DFT results

Task: estimate the PBEsol on r²SCAN+rVV10 geometries result for a slab model of the orthorhombic Pca21 HfO2 (010) surface (free-standing, 6 cation layers) (polar axis c, 2×1 cell, bare, doped with 1 Si for Hf per 53 Å² cell, dopants in the second cation layer at the face with the higher vacuum level before doping) (remark: the same calculation in r2SCAN+rVV10 missed its lab check).
Answer: Si segregation energy relative to the slab centre (negative if favourable) -0.502 eV per Si

Q: What does r²SCAN on r²SCAN+rVV10 geometries give for a free-standing (111) film of 6 cation layers cut from polar orthorhombic (Pca21) ZrO2 (polar axis c, with 1 × (OH⁻ added on the positive face and H⁺ added on the negative face), doped with 1 Si for Zr per 46 Å² cell, dopants in the outermost cation layer at the polarization's positive face) (remark: the same calculation in r2SCAN+rVV10 missed its lab check)?
A: The Si segregation energy relative to the slab centre (negative if favourable) is -1.350 eV per Si.

Task: estimate the one-shot HSE06 on r²SCAN+rVV10 orbitals and geometries result for an unsupported 6-cation-layer Hf0.5Zr0.5O2 (-111) slab cleaved from the monoclinic P21/c phase (Hf and Zr in alternate planes, with 2 H2O taken up on each face, doped with 1 Si for Hf per 44 Å² cell, dopants in the outermost cation layer at the face with the higher vacuum level before doping) (remark: the same calculation in r2SCAN+rVV10 missed its lab check; includes a lasting rearrangement of the host).
Answer: Si segregation energy relative to the slab centre (negative if favourable) -1.195 eV per Si